First-principles data

orthorhombic Ba1 Mg2 S2 Te1 (Immm, No. 71); r2SCAN meta-GGA; energy of mixing from BaMg2S3 and BaMg2Te3 in the Immm structure: 13.69 meV/atom